DFT results

PBEsol+D3(BJ) run on Ba2LuBiO6 [R-3, rhombohedral] finished: formation energy = -2.67 eV per atom
r2SCAN+rVV10 run on Y2Zn2Cd [P4/mbm, tetragonal] finished: formation energy = -0.41 eV per atom
PET-OMat-S (machine-learned potential) run on Co2Cu4Al [C2/m, monoclinic] finished: formation energy = -0.03 eV per atom
DFT-LDA run on Mg2Pb3SnS6 [P3m1, trigonal] (remark: doubtful: it includes the strain energy of another functional's geometry) finished: formation energy = -1.01 eV per atom
r2SCAN meta-GGA run on Li2NaTaSe2S2 [Fmm2] finished: formation energy = -1.27 eV per atom
r2SCAN+D3(BJ) run on ZrPt2Se3Te3 [P31m, trigonal] finished: formation energy = -0.63 eV per atom
GAM run on Sc5SeP4 [R-3m] (remark: doubtful: it includes the strain energy of another functional's geometry) finished: formation energy = -0.99 eV per atom
PET-MAD-S 1.6 (machine-learned potential) run on PaRu2In [Fm-3m, cubic] finished: formation energy = -0.55 eV per atom
GGA-PBEsol run on LaZn2GeO [Cmcm] (remark: doubtful: it relaxed to a cell whose proportions differ from the given one's by over 8%) finished: formation energy = -1.02 eV per atom
r2SCAN meta-GGA run on Pb5SSe4 [Immm, orthorhombic] finished: formation energy = -0.68 eV per atom
PET-OMat-S (machine-learned potential) run on HfSiC2 [P63mc] finished: formation energy = -0.03 eV per atom
optB88-vdW run on MnPdP [P-62m, hexagonal] (remark: not the ground state; doubtful: it includes the strain energy of another functional's geometry) finished: formation energy = -0.30 eV per atom